PBEsol predicts that AgCd$_{2}$InSe$_{4}$ (#8) has a ΔE$_{f}$ of -0.45 eV atom⁻¹.
vdW-DF-cx gives KNaLiCu$_{3}$P$_{2}$ (#160) a ΔE$_{f}$ of -0.33 eV atom⁻¹.
PBEsol gives Cr$_{2}$AgCu (#123) a ΔE$_{f}$ of 0.41 eV atom⁻¹.
MS1 predicts that Ir2AlB (Cmcm) (remark: doubtful: it includes the strain energy of another functional's geometry) has a ΔE$_{f}$ of -0.53 eV atom⁻¹.